Computed values

According to LDA, PtCu2Ni4 (P-1) (remark: doubtful: it includes the strain energy of another functional's geometry) has an E_mix (ref. PtNi6 and PtCu6, both R-3) of 33.04 meV/atom.